* gaseous GaCl2(OiPr), name: dichloro(isopropoxo)gallium: G0W0@ωB97X-D3(BJ)//ωB97X-D3(BJ) (remark: not checked against measurements) binding energy of occupied level 14, counted from the highest, with levels of like energy grouped 17.2 eV, binding energy of occupied level 15, counted from the highest, with levels of like energy grouped 19.6 eV, binding energy of occupied level 16, counted from the highest, with levels of like energy grouped 22.8 eV, binding energy of occupied level 17, counted from the highest, with levels of like energy grouped 24.7 eV, binding energy of occupied level 18, counted from the highest, with levels of like energy grouped 24.9 eV, binding energy of occupied level 19, counted from the highest, with levels of like energy grouped 25.4 eV
* gas-phase protolysis YCp3 + HCl → YCp2Cl + CpH: transition-state theory with Eckart tunneling on PW6B95-D3(BJ)//ωB97X-D3(BJ) (remark: the same calculation in ωB97M-V missed its lab check on rates; overstated, as the saddle lies below the reactants) log10(k<sub>∞</sub>/cm³ molecule⁻¹ s⁻¹) at 100 °C -11.6, log10(k<sub>∞</sub>/cm³ molecule⁻¹ s⁻¹) at 200 °C -11.8, log10(k<sub>∞</sub>/cm³ molecule⁻¹ s⁻¹) at 300 °C -11.9, log10(k<sub>∞</sub>/cm³ molecule⁻¹ s⁻¹) at 400 °C -12.0
* a Si dangling bond (backed by three C) with added Cl near the interface of SiO2 on the polar faces of 4H-SiC (model 2), 0.8 Å into the 4H-SiC from interface 1, the Si face, (0001), of 4H-SiC against SiO2: r2SCAN (remark: one site in one model; the site was built around H, so may be tight; a lower structure may be missing; not checked against measurements) ΔE<sub>r</sub> for passivation at E<sub>F</sub> = (E<sub>c</sub> + E<sub>v</sub>)/2 of 4H-SiC (atoms exchanged with Cl<sub>2</sub> molecules, negative = exothermic) -1.47 eV, reaction energy for defect + HCl → passivated defect + 1/2 H<sub>2</sub> (negative if exothermic), Fermi level at midgap of 4H-SiC -0.50 eV
* GaN, Rh interstitial defect, charge 0, spin 1/2, about C1 symmetry, nucleus: Rh with 3 N at 1.92 to 2.29 Å and 5 Ga at 2.21 to 2.62 Å, part of the defect and with the most spin: r²SCAN on HSE06 geometries net spin within the atom's Voronoi cell 0.559 electrons
* α-cristobalite SiO2(101) with 4.9 single silanols per nm², reaction O-NbF4* + H2O → O-NbF3(OH)* + HF (co-reactant's ligand exchange; following O-H* + NbF5 → O-NbF4* + HF; the grafted Nb is bonded to one O and one OH of the surface), 1.63 nm² cell: r²SCAN+rVV10 (remark: so low a frequency is only rough) imaginary wavenumber of the transition state (lower limit) 48 1/cm
* gas-phase abstraction reaction between Sn(N(CH<sub>3</sub>)<sub>2</sub>)4 and OH producing Sn(CH<sub>3</sub>NCH<sub>2</sub>)(N(CH<sub>3</sub>)<sub>2</sub>)3 plus H<sub>2</sub>O: ωB97X-D3(BJ) d(C-H) for the reacting bond of reactant 1 1.11 Å, Mayer bond order in reactant 1 of the C–H bond involved in the reaction 0.95, Hirshfeld stockholder charge of the first reactant's tin atom 0.66 e, partial charge on the reacting carbon atom of the first reactant (Hirshfeld) -0.07 e
* BAs (F-43m) with Ge on 1.56% of the As sites (5.7×10²⁰ cm⁻³), periodic array of neutral dopants, at the undoped r2SCAN lattice, no spin-orbit coupling: HSE06 on r²SCAN geometries (remark: not checked against measurements) ε<sub>v</sub> − ε<sub>F</sub> 0.247 eV, distance of the Fermi level below the bottom of the conduction band 1.997 eV
* the reaction SiH2OCH(CH3)2* → SiHOCH(CH3)2* + H* on Si/Ti-terminated Ti5Si3(0001): r²SCAN+rVV10//rev-vdW-DF2 (remark: not checked against measurements; run without spin, with rev-vdW-DF2's change with spin added; the program warned about an electronic state) ΔE<sub>r</sub> (each adsorbed species calculated separately) -0.77 eV
* intragranular diffusion of Ru in bulk Mo: RPBE (remark: the same calculation in r2SCAN missed its lab check) vacancy-mediated migration barrier of substitutional Ru on Mo sites, as an Ru–vacancy pair 1.09 eV
* hydroxylated m-ZrO<sub>2</sub>(-111), 4.5 bridging OH groups per nm², ordered monolayer of the aminosilane C16H37NSi (O-H* + R-SiMe2(NMe2) → O-SiMe2R* + HNMe2, R = dodecyl), 2.25 molecules/nm², 1 per cell: optB88-vdW on rev-vdW-DF2 geometries (remark: not checked against measurements; includes a rearrangement of the surface) reaction energy per molecule relative to the uncoated surface and gas-phase molecules (negative = favorable) -2.25 eV
* five-coordinate site of α-AlF<sub>3</sub>(01-12), reaction Al(dmae)3* → Al vacancy + Al(dmae)3(g) (dmae = 2-dimethylaminoethoxide) at a top Al atom (originally bonded to 5 F), 1.92 nm^2 surface supercell: HSE06-D3(BJ)//r²SCAN+rVV10 (remark: not checked against measurements; a state may be metastable; crowded by its periodic images) desorption energy of the etching product 5.93 eV
* AlN(0001)-(2×2)-Al_ad, clean surface, reaction AlCl3(g) → AlCl2* + Cl* (dissociative adsorption; AlCl2 goes to the Al adatom and Cl to the Al rest atom) at an adatom and the nearest rest atom (bare Al and bare Al), periodic surface cell, 1.00 nm²: r²SCAN+rVV10 (remark: not checked against measurements; one fragment hasn't reached its own site; other bonds change too) reaction energy with the separated reactants as the zero of energy, to the product -3.21 eV
* c-BN, C–Si defect pair (C<sub>B</sub>–Si<sub>B</sub>), most stable geometry for each charge state: DD-r²SCAN (remark: not checked against measurements) Ω<sub>rel</sub> at q = 0 8.1 Å^3, minimum dE_f/dε over defect orientations for biaxial tensile strain in the (001) plane, charge state 0 -354 meV/%, largest (most positive or least negative) strain derivative of the formation energy among defect orientations, (001) biaxial tension, q = 0 -263 meV/%, strain derivative of the defect formation energy for uniaxial stress along [110] (tensile strain positive), charge state 0, minimum over defect orientations -286 meV/%, maximum ∂E<sub>form</sub>/∂ε over orientations, uniaxial tension along [110] with lateral relaxation, charge state 0 -72 meV/%
* BeO (space group P63mc), wurtzite structure, in shear on (0001) along [2-1-10], other stresses relaxed: r2SCAN (remark: not checked against measurements) critical engineering shear strain at the stress peak 31.5 %
* tetragonal rutile SnO<sub>2</sub>, In–In defect pair (In<sub>Sn</sub>–In<sub>Sn</sub>), charge 0, spin 1, about Cs symmetry, nucleus: In with 6 O at 2.07 to 2.23 Å, part of the defect, 2.23 Å from the atom with the most spin: HSE06 (remark: the isotropic part lacks core polarization) A<sub>iso</sub>(¹¹⁵In) -30.9 MHz, ¹¹⁵In anisotropic HF coupling A<sub>aniso</sub> (A∥ = A<sub>iso</sub> + 2A_aniso) -0.75 MHz
* Ni(acac)2 adsorbed on Al-terminated NiAl(100), acac: acetylacetonate: detailed balance with unit sticking on optB88-vdW//rev-vdW-DF2 (remark: the same calculation in rev-vdW-DF2 missed its lab check on binding energies) log10 of the desorption rate constant in s⁻¹ at 200 °C -52.5, log10 of the desorption rate constant in s⁻¹ at 300 °C -39.6, log10 of the desorption rate constant in s⁻¹ at 400 °C -30.5
* 4H-SiC (space group P6<sub>3</sub>mc, No. 186), Be–Mg defect pair (Be<sub>Si</sub>–Mg<sub>Si</sub>), 4H polytype, charge -1, spin 1/2, on the hexagonal site of Si and the hexagonal site of Si, about C1 symmetry, nucleus: Be with 3 C at 1.78 to 1.82 Å, part of the defect, 3.61 Å from the atom with the most spin: HSE06 (remark: may be spin-contaminated) isotropic hyperfine coupling constant for ⁹Be -0.60 MHz, ⁹Be dipolar HFC constant A<sub>dip</sub> (A∥ = A<sub>iso</sub> + 2A_dip) 0.87 MHz, beryllium-9 nuclear quadrupole coupling constant (NQCC) 1.42 MHz, electric field gradient asymmetry parameter 0.11, net spin within the atom's Voronoi cell -0.024 electrons, l = 1 component of the spin population in the atom's PAW sphere -0.012 electrons
* β-Ga<sub>2</sub>O<sub>3</sub> (space group C2/m, No. 12), Li-on-Ga substitution, charge +1, spin 3/2, on the Ga site with 4 O at a mean 1.84 Å, about Cs symmetry, nucleus: O with 3 Ga at 1.85 to 2.01 Å, 4.91 Å from the atom with the most spin, mean of 2 alike: HSE06 (remark: the ground state is unsure) isotropic hyperfine parameter a for ¹⁷O -12.3 MHz, ¹⁷O anisotropic hfi parameter (A∥ − a)/2 -8.45 MHz, e²qQ/h for ¹⁷O 3.12 MHz, electric field gradient asymmetry parameter 0.10, net spin within the atom's Voronoi cell 0.143 electrons, local s-channel spin population (PAW-sphere projection) 0.005 electrons
* Sn(NMe2)4 adsorbed on fluorinated anatase TiO2(101), with 5.2 terminal F and 5.2 bridging F per nm², non-dissociative adsorption, θ = 0.86 nm⁻²: r²SCAN+rVV10 (remark: not checked against measurements; the gap nearly closes, so it's sensitive to the cell and method; at best metastable, as a reacted form is lower in r2SCAN+rVV10) binding energy to the surface (negative if bound) -1.30 eV
* Ni<sub>2</sub>Si (space group Pnma, No. 62), Al diffusing by the vacancy mechanism, Ni-site species + V_Ni pair, cell setting b < a < c, chemical-potential range cut off by elemental precipitation or spontaneous vacancies, stability against other compounds not imposed: RPBE on r²SCAN geometries (remark: the same calculation in r2SCAN missed its lab check; diffusion in real samples may be far faster) Ni-rich activation energy for diffusion via equilibrium vacancies 2.18 eV, Si-rich activation energy for diffusion via equilibrium vacancies 1.41 eV
* wet-chemical oxidation of the Si-Si bond in the silicon model cluster SiH<sub>3</sub>-SiH<sub>3</sub> by aqueous HO<sub>2</sub>⁻, 6 additional explicit water molecules, 1 M etchant, stepwise oxidation: r²SCAN-D4/SMD//B3LYP-D4 (remark: this method missed its lab check) Gibbs free energy barrier at 25 °C (largest rise from the reactants or any preceding minimum) 35.6 kJ/mol, log10 k (Eyring, per bond, k in s⁻¹, 25 °C, 1 M etchant) 6.6
* reaction SiH2Cl2* → SiH2Cl* + Cl* on Si-terminated IrSi(011) (axes b < a < c) precovered with 4.4 PF3 per nm², cell cross-section 1.57 nm^2: harmonic transition-state theory on optB88-vdW//rev-vdW-DF2 (remark: the same calculation in rev-vdW-DF2 missed its lab check on clean surfaces' barriers) log10 k<sub>fwd</sub> (s⁻¹) at 200 °C -0.4, log10 k<sub>fwd</sub> (s⁻¹) at 300 °C 1.5, log10 k<sub>fwd</sub> (s⁻¹) at 400 °C 2.9, log₁₀(k_−1/s⁻¹), reverse step, per site with θ = 1 for each reacting adsorbate, T = 300 °C 0.0, log₁₀ of the reaction probability per gas-surface collision at 300 °C, without blocking by the layer -10.6
* In<sub>2</sub>O<sub>3</sub> (amorphous), one H2 molecule, deepest energy well in a single cell, centered 2.08 Å from the closest atom of the undisturbed matrix, with a closest contact of 1.89 Å between H and O: r²SCAN+rVV10 (remark: not checked against measurements; a learned potential made the glass; for the intact gas, which may also react with the glass) insertion energy (from the gas phase, negative when bound) 0.36 eV, zero-point energy (ZPE) contribution to the energy of solution 0.17 eV
* Rh (space group Fm-3m, No. 225), Cu_Rh + O_i defect complex, 108-site cell, d<sub>pair</sub> = 3.17 Å, 2 host neighbors in common, CN(O–Rh) = 4: RPBE on rescaled r²SCAN geometries (remark: not checked against measurements) binding energy E<sub>b</sub> (positive values indicate an attractive interaction) 0.048 eV
* α-quartz GeO<sub>2</sub>, N–Y defect pair (N<sub>O</sub>–Y<sub>Ge</sub>), most stable geometry for each charge state: r2SCAN (remark: the pair may not be bound; not checked against measurements) relaxation volume in charge state -1 with the Fermi level at the valence band maximum 21.7 Å^3, relaxation volume in charge state -1 with the Fermi level at the conduction band minimum 15.0 Å^3
* non-crystalline In-Ga oxide of metal composition In:Ga = 2:1, In atom (bonded to 6 O; 2.75 Å from the defect) at interstitial H (charge +1; as a hydroxyl; nearest metals In at 2.3 Å, In at 2.6 Å, In at 2.7 Å, In at 2.7 Å and Ga at 3.0 Å): HSE06 on r²SCAN geometries (remark: such values missed their lab check, which had only other elements; a learned potential made the glass) QCC C_Q for In-115 197 MHz
* Si occupying one C site near the interface between (0001)-oriented 4H-SiC and its Al<sub>2</sub>O<sub>3</sub> overlayer, Al<sub>2</sub>O<sub>3</sub> on C-face 4H-SiC(000-1), interface 2, 3.2 Å deep in the 4H-SiC, site with 4 Si neighbours: HSE06 (remark: one site in one model; a metastable level; this method missed its lab check; includes rebonding) fixed-geometry -1 → -2 level above the valence-band edge of 4H-SiC 3.27 eV, E<sub>relax</sub> after vertical transition (-1 → -2) 1.42 eV, fixed-geometry -2 → -1 level above the valence-band edge of 4H-SiC 1.04 eV, E<sub>relax</sub> after vertical transition (-2 → -1) 0.81 eV, 1D configuration coordinate offset ΔQ, charge states -1/-2 7.2 amu^½ Å
* B1-phase AlN with In occupying 12.5% and Y occupying 12.5% of cation sites, zero stress, one Al<sub>36</sub>In<sub>6</sub>Y<sub>6</sub>N<sub>48</sub> special quasirandom structure (SQS): r²SCAN+rVV10 effective coordination number of Al 5.5, d<sub>mean</sub>(Al), bond length 2.058 Å, effective coordination number of Y 5.9, d<sub>mean</sub>(Y), bond length 2.279 Å, effective coordination number of In 5.7, d<sub>mean</sub>(In), bond length 2.222 Å
* InGaZnO<sub>4</sub> (amorphous, surface OH: 6.9 nm⁻²), band of the bend of OH bonded to Ga and In (the highest in wavenumber of 3 such; one mode per cell) at the reacting site after the step O-H* + AlMe3 → O-AlMe2* + CH4, supercell cross-section 1.2 nm²: PBEsol (remark: such values missed their lab check in r2SCAN+rVV10; one small patch, and a learned potential made the glass; the product may have lower forms) band position (harmonic approximation) 1040 1/cm
* p(2×2) asymmetric-dimer phase of bare Ge(100), band of the symmetric Si-C stretch of CH3 bonded to Si (one mode per cell) at the reacting site after the step SiMe3(NMe2) → SiMe3* + NMe2*, supercell cross-section 1.3 nm²: rev-vdW-DF2 (remark: the product may have lower forms) average interatomic distance in the bonds that stretch 1.885 Å
* (Ba, Zr) co-substituted perovskite SrTiO<sub>3</sub> (4 Ba on Sr sites and 4 Zr on Ti sites per 8 formula units), one SQS realization, zero-stress geometry, s.g. P1: HSE06 on r²SCAN+rVV10 geometries (remark: not checked against measurements) theoretical band-gap energy 4.18 eV
* Pt<sub>2</sub>Si (space group I4/mmm, No. 139), isolated 0.33 nm thick (101) slab, 3 atomic layers, Pt termination top and bottom, bulk-truncated d<sub>12</sub>(Pt–Si) = 0.82 Å: PBEsol + non-self-consistent spin-orbit coupling on rescaled r²SCAN geometries density of states at the Fermi level 0.468 states/(eV atom)